Calculated properties

crystal & symmetry & system & functional & work function φ [eV] \\
\hline
ruthenium monoboride(110) surface & I41md & 9.0 Å thick & rev-vdW-DF2 & 4.6 \\